Ag1 Na1 Pu1 S3 (No. 11)
functional: r²SCAN
DOS effective mass m_d* of the conduction band: 6.3 m₀
300 K effective density of conduction-band states N_C: 3.9e+20 cm^-3
CB1–CB2 separation within the CBM spin channel: 0.00 eV
energy of the opposite-spin conduction band minimum above the CBM: 1.34 eV
valence-band hole effective mass: 1.3 m₀
m_dh*: 1.6 m₀